First-principles data

At the DFT (LDA) level, PbSnF2Br2 in P4mm shows an E<sub>f</sub> of -1.84 eV per atom. According to DFT-r2SCAN, monoclinic ordered In<sub>0.5</sub>Ga<sub>0.5</sub>As<sub>0.5</sub>Sb<sub>0.5</sub> in #6 has an E<sub>f</sub> of -0.27 eV per atom. At the DFT-PBEsol level, anti-Ruddlesden-Popper Sr4Sb2O in I4/mmm (remark: doubtful: it includes the strain energy of another functional's geometry) shows an E<sub>f</sub> of -1.61 eV per atom. At the DFT-PBE level, trigonal TaScS<sub>2</sub>Te<sub>2</sub> in #156 (remark: doubtful: it includes the strain energy of another functional's geometry) shows an E<sub>f</sub> of -0.90 eV per atom. At the DFT-PBE level, 4H-SiC in P63mc (remark: doubtful: it includes the strain energy of another functional's geometry) shows an E<sub>f</sub> of -0.27 eV per atom. Measurements on SiC (P63mc) find a formation enthalpy of -66.6 kJ/mol (4H). At the DFT-PBE level, Ni4AgCuSn2 in P4/mmm (remark: doubtful: it includes the strain energy of another functional's geometry) shows an E<sub>f</sub> of -0.07 eV per atom. At the MACE-MPA-0 (machine-learned potential) level, orthorhombic CrTaN<sub>2</sub> in #25 shows an E<sub>f</sub> of -0.69 eV per atom. According to DFT-PBEsol, orthorhombic NbV<sub>2</sub>TiO<sub>8</sub> in #35 has an E<sub>f</sub> of -2.65 eV per atom.